Crystal, Symmetry, System, Functional, Remark, Result
Ru5Ir (10-10) surface, P-62m, 8.1 Å film, r2SCAN+SOC, -, density of states within about 0.2 eV of the Fermi level 1.393 states/eV per atom
GeSb2SeTe3, Pm, "freestanding sheet, 1 layer", r2SCAN+rVV10, doubtful, electron affinity 4.95 eV
ScSbTe, Pnma, "(010) surface, 8.1 Å film", optB88-vdW, doubtful: it includes the strain energy of another functional's geometry, surface energy 0.83 J/m²
YSc2N (11-20) surface, R-3m, 4.9 Å film, DFT-r2SCAN, -, mean distance to the nearest neighbour 2.393 Å; distance between the film's outermost nuclei 3.473 Å; shortest distance between two atoms 2.024 Å